Within r2SCAN+rVV10, MoCl5 adsorbed on a full inhibitor layer of butyl(dimethylamino)dimethylsilane (bound by SiMe2(nBu)(NMe2) + H* → SiC6H15* + C2H7N; 2.7 per nm²), less one molecule per cell, on OH-terminated amorphous Al2O3 (7.2 OH nm⁻²) (supercell area of 1.11 nm²) (remark: not checked against measurements; one patch of a glass that a learned potential made; the reference layer relaxed to a lower form; the slab has a lower form) is found to have a non-dissociative adsorption energy (negative if bound) of -1.22 eV.
Mo(C6H6)2 adsorbed on a full inhibitor layer of (dimethylamino)trimethylsilane (bound by SiMe3(NMe2) → SiC5H14N* + ½ H2; 2.0 per nm²), less one molecule per cell, on W (110), bare (supercell area of 1.48 nm²) was studied in rev-vdW-DF2//r2SCAN+rVV10 (remark: not checked against measurements; a structure isn't fully relaxed), where its non-dissociative adsorption energy (negative if bound) equals -2.99 eV.
Within ωB97M-V//r2SCAN+rVV10, SiH3Cl adsorbed on dehydrated amorphous SiO2 with 1.4 free OH groups per nm² and strained, exposed Si atoms (supercell area of 1.45 nm²) (remark: not checked against measurements; one patch of a glass that a learned potential made; the slab has a lower form) is found to have a non-dissociative adsorption energy (negative if bound) of -0.54 eV.
Within rev-vdW-DF2//r2SCAN+rVV10, bis(ethylcyclopentadienyl)ruthenium adsorbed on a full inhibitor layer of (dimethylamino)trimethylsilane (bound by SiMe3(NMe2) + H* → SiC3H9* + C2H7N; 3.4 per nm²), less one molecule per cell, on OH-terminated amorphous InGaZnO4 (6.9 OH nm⁻²) (supercell area of 1.16 nm²) (remark: not checked against measurements; one patch of a glass that a learned potential made; the slab has a lower form) is found to have a non-dissociative adsorption energy (negative if bound) of -0.68 eV.
Within optB88-vdW//r2SCAN+rVV10, RuO4 adsorbed on a full inhibitor layer of 3-hexyne (bound by hexyne → C6H9* + ½ H2; 3.2 per nm²) on Ru (0001), bare (supercell area of 1.57 nm²) (remark: not checked against measurements; the adsorbed precursor is ionized, so this holds only at about one per cell) is found to have a non-dissociative adsorption energy (negative if bound) of -1.08 eV.
Within r2SCAN+rVV10, Mo(CO)6 adsorbed on a full inhibitor layer of hexafluoroacetylacetone (enol) (bound by Hhfac + NH2* → C5HO2F6* + NH3; 1.7 per nm²), less one molecule per cell, on amorphous Si3N4 with 4.3 NH2 and 4.3 NH per nm² (1.16 nm² cell) (remark: not checked against measurements; one patch of a glass that a learned potential made; the slab has a lower form) is found to have a non-dissociative adsorption energy (negative if bound) of -0.72 eV.
(cyclopentadienyl)indium adsorbed on bare TiN(100) (1.16 nm² cell) was studied in rev-vdW-DF2//r2SCAN+rVV10 (remark: not checked against measurements; its electronic state is in doubt), where its non-dissociative adsorption energy (negative if bound) equals -0.66 eV.
H2O adsorbed on a full inhibitor layer of trimethoxy(propyl)silane (bound by Si(nPr)(OMe)3 + H* → SiC5H13O2* + CH4O; 2.5 per nm²) on OH-terminated amorphous HfO2 (6.7 OH nm⁻²) (supercell area of 1.19 nm²) was studied in HSE06-D3(BJ)//r2SCAN+rVV10 (remark: r2SCAN+rVV10 missed its lab check on layers' densities and losses; one patch of a glass that a learned potential made), where its non-dissociative adsorption energy (negative if bound) equals -0.58 eV.
(dimethylamino)dimethyl(octyl)silane adsorbed on Cu (111), bare (supercell area of 1.48 nm²) was studied in rev-vdW-DF2//r2SCAN+rVV10 (remark: this method missed its lab check on desorption; crowded by its periodic images), where its non-dissociative adsorption energy (negative if bound) equals -1.36 eV.
Within optB88-vdW//r2SCAN+rVV10, bis(ethylbenzene)molybdenum adsorbed on a full inhibitor layer of acetic acid (bound by AcOH → C2H3O* + O* + ½ H2; 3.9 per nm²), less one molecule per cell, on bare Mo(110) (1.54 nm² cell) (remark: not checked against measurements; the adsorbed precursor is ionized, so this holds only at about one per cell) is found to have a non-dissociative adsorption energy (negative if bound) of -1.86 eV.
Bis(tert-butylimido)bis(dimethylamido)molybdenum adsorbed on OH-terminated amorphous TiO2 (4.1 OH nm⁻²) (supercell area of 1.46 nm²) was studied in rev-vdW-DF2//r2SCAN+rVV10 (remark: not checked against measurements; one patch of a glass that a learned potential made), where its non-dissociative adsorption energy (negative if bound) equals -1.41 eV.